A zirconium–vacancy defect pair (ZrLa–VO) in hexagonal lanthana (charge +2, spin 1/2, on the O site with 4 La at a mean 2.39 Å, about C3v symmetry, nucleus: La with 7 O at 2.37 to 2.72 Å, 3.92 Å from the atom with the most spin, mean of 3 alike) was studied in r²SCAN on HSE06 geometries (remark: hardly checked against measurements for such a metal; the orbital term is left out, and may be large; the isotropic part lacks core polarization), where its isotropic HFCC for lanthanum-139 equals 18.6 MHz and its b(¹³⁹La) (A∥ = a_iso + 2b) equals 0.27 MHz.